When trigonal Zn2MgSe3 (P3m1) is calculated with PBEsol, the c13 is 36.48 GPa, the c33 is 103.7 GPa, the c44 is 17.68 GPa, the isotropic Poisson ratio (VRH) is 0.330, the polycrystalline P-wave velocity is 4.362 km s⁻¹ and the transverse acoustic velocity v_T in polycrystalline form is 2.196 km s⁻¹.
When tetragonal TiAg2CdS4 (I-4) is calculated with PBEsol, the c13 is 60.55 GPa, the c33 is 74.92 GPa, the c44 is 14.00 GPa, the isotropic Poisson ratio (VRH) is 0.416, the polycrystalline P-wave velocity is 4.198 km s⁻¹ and the transverse acoustic velocity v_T in polycrystalline form is 1.592 km s⁻¹.
When tetragonal InMo3 (P4/mmm) is calculated with optB88-vdW, the c13 is 133.3 GPa, the c33 is 192.6 GPa, the c44 is 93.11 GPa, the isotropic Poisson ratio (VRH) is 0.320, the polycrystalline P-wave velocity is 5.117 km s⁻¹ and the transverse acoustic velocity v_T in polycrystalline form is 2.633 km s⁻¹.
When tetragonal AlTaC2 (P4/mmm) is calculated with PBEsol, the c13 is 139.7 GPa, the c33 is 480.8 GPa, the c44 is 164.3 GPa, the isotropic Poisson ratio (VRH) is 0.231, the polycrystalline P-wave velocity is 7.403 km s⁻¹ and the transverse acoustic velocity v_T in polycrystalline form is 4.378 km s⁻¹.
When tetragonal InSn2Au (P4/mmm) is calculated with PBEsol, the c13 is 66.96 GPa, the c33 is 72.96 GPa, the c44 is 14.45 GPa, the isotropic Poisson ratio (VRH) is 0.451, the polycrystalline P-wave velocity is 2.836 km s⁻¹ and the transverse acoustic velocity v_T in polycrystalline form is 0.848 km s⁻¹.
When tetragonal Li2Ca2SeTeF2 (P4mm) is calculated with HSE06, the c13 is 30.25 GPa, the c33 is 78.28 GPa, the c44 is 25.80 GPa, the isotropic Poisson ratio (VRH) is 0.261, the polycrystalline P-wave velocity is 4.778 km s⁻¹ and the transverse acoustic velocity v_T in polycrystalline form is 2.717 km s⁻¹.
We ran r2SCAN on rhombohedral LaCaAsTe (R3m) and found that its c13 is 33.12 GPa, its c33 is 80.91 GPa, its c44 is 36.90 GPa, its isotropic Poisson ratio (VRH) is 0.240, its polycrystalline P-wave velocity is 4.297 km s⁻¹ and its transverse acoustic velocity v_T in polycrystalline form is 2.513 km s⁻¹.
When hexagonal LuTe (P-6m2) is calculated with r2SCAN, the c13 is 46.30 GPa, the c33 is 148.6 GPa, the c44 is 60.18 GPa, the isotropic Poisson ratio (VRH) is 0.240, the polycrystalline P-wave velocity is 3.711 km s⁻¹ and the transverse acoustic velocity v_T in polycrystalline form is 2.170 km s⁻¹.
When rhombohedral GaIn2Au (R3m) is calculated with PBEsol, the c13 is 48.05 GPa, the c33 is 73.76 GPa, the c44 is 8.72 GPa, the orientationally averaged unscreened plasma frequency is 7.380 eV, the bare in-plane plasma frequency ω_p,ab is 7.120 eV and the free-carrier plasma energy in the c direction is 7.874 eV.
We ran rev-vdW-DF2 on rhombohedral GaBP2 (R3m) and found that its c13 is 46.04 GPa, its c33 is 269.1 GPa, its c44 is 71.81 GPa, its isotropic Poisson ratio (VRH) is 0.202, its estimated Vickers hardness (empirical correlation) is 11.84 GPa and its polycrystalline P-wave velocity is 7.528 km s⁻¹.
We ran SOGGA on rhombohedral IrRbS2 (R-3m) and found that its c13 is 45.65 GPa, its c33 is 92.56 GPa, its c44 is 39.96 GPa, its isotropic Poisson ratio (VRH) is 0.263, its polycrystalline P-wave velocity is 4.461 km s⁻¹ and its transverse acoustic velocity v_T in polycrystalline form is 2.531 km s⁻¹.
We ran PBEsol on rhombohedral RhIr (R-3m) and found that its c13 is 173.0 GPa, its c33 is 672.7 GPa, its c44 is 189.2 GPa, its isotropic Poisson ratio (VRH) is 0.246, its polycrystalline P-wave velocity is 5.939 km s⁻¹ and its transverse acoustic velocity v_T in polycrystalline form is 3.447 km s⁻¹.
We ran PBEsol on rhombohedral Sc2MgGeO6 (R-3) and found that its c13 is 61.08 GPa, its c33 is 225.9 GPa, its c44 is 71.02 GPa, its isotropic Poisson ratio (VRH) is 0.257, its polycrystalline P-wave velocity is 7.576 km s⁻¹ and its transverse acoustic velocity v_T in polycrystalline form is 4.332 km s⁻¹.
When Ti2Pt (I4/mmm) is calculated with BEEF-vdW, the c13 is 122.0 GPa, the c33 is 207.7 GPa, the c44 is 98.04 GPa, the isotropic Poisson ratio (VRH) is 0.295, the polycrystalline P-wave velocity is 5.071 km s⁻¹ and the transverse acoustic velocity v_T in polycrystalline form is 2.735 km s⁻¹.
When In3Al2P5 (I-4m2) is calculated with r2SCAN, the c13 is 59.48 GPa, the c33 is 112.6 GPa, the c44 is 52.64 GPa, the isotropic Poisson ratio (VRH) is 0.277, the estimated Vickers hardness (empirical correlation) is 6.123 GPa and the polycrystalline P-wave velocity is 5.795 km s⁻¹.
When tetragonal GeSiS4 (I-4) is calculated with r2SCAN, the c13 is 27.32 GPa, the c33 is 49.95 GPa, the c44 is 32.71 GPa, the isotropic Poisson ratio (VRH) is 0.217, the polycrystalline P-wave velocity is 4.394 km s⁻¹ and the transverse acoustic velocity v_T in polycrystalline form is 2.643 km s⁻¹.